Computed values

- In vacancy in the interface region of HfO2 on In-terminated InAs(001), in the InAs slab, 0.2 Å away from its lower cation-terminated (001) boundary with HfO2 (interface no. 2), bonded neighbours 2 As and 3 O: TASK (remark: one site in one model; one charge is only metastable; includes a wider rearrangement of the stack; the defect moves or rebonds away from this site; the same calculation in HSE06 missed its lab check) (-1/-2) charge transition level above the VBM of InAs 0.68 eV
- arsenic vacancy near the interface between Al2O3 and In-terminated InAs(001), depth 2.0 Å in InAs from interface 1, upper cation-terminated InAs(001)/Al2O3 interface: hybrid DFT (HSE06) (remark: one site in one model; a nearby site is lower; a lower state of another sort isn't counted; includes a wider rearrangement of the stack; the defect moves or rebonds away from this site; this method missed its lab check) (+3/+1) charge transition level above the VBM of InAs 0.21 eV